DFT results

Crystal	Symmetry	Functional	Result
AgO₂	Pnnm	r²SCAN	density 6.18 g/cm³; cohesive energy 2.83 eV/atom; states at Fermi level 0.49 per eV per atom
TmCsS₂	P6₃/mmc	r2SCAN+rVV10	density 5.50 g/cm³
TmLiO₂	I4₁/amd	r²SCAN	density 7.20 g/cm³; energy above competing phases 9 meV/atom
CuMn₂LiAs₂	Ibam	r²SCAN	density 5.34 g/cm³; cohesive energy 3.40 eV/atom
BiSn₂K₂As	P2₁	r²SCAN	density 4.65 g/cm³; energy above competing phases 43 meV/atom; cohesive energy 2.61 eV/atom
TiUB₄	P6/mmm	r²SCAN	density 9.29 g/cm³; energy above competing phases -7 meV/atom; cohesive energy 6.68 eV/atom; states at Fermi level 0.45 per eV per atom
Ta₂MgO₃N₂	Cmcm	r²SCAN	density 7.66 g/cm³; energy above competing phases 45 meV/atom; cohesive energy 6.80 eV/atom
WZnMg₂N₄	Pmn2₁	r²SCAN	density 5.82 g/cm³; cohesive energy 4.86 eV/atom
Li3Be2I7	C2/m	r2SCAN+rVV10	density 4.18 g/cm³; cohesive energy 2.86 eV/atom
ZnCaN	P4/nmm	GGA-PBEsol	density 4.34 g/cm³; states at Fermi level 0.43 per eV per atom
AlBeLiF₆	P1	r²SCAN	density 2.34 g/cm³; energy above competing phases 92 meV/atom; cohesive energy 5.09 eV/atom
RuV₂	P-3m1	r²SCAN	density 8.44 g/cm³; cohesive energy 5.50 eV/atom; states at Fermi level 0.52 per eV per atom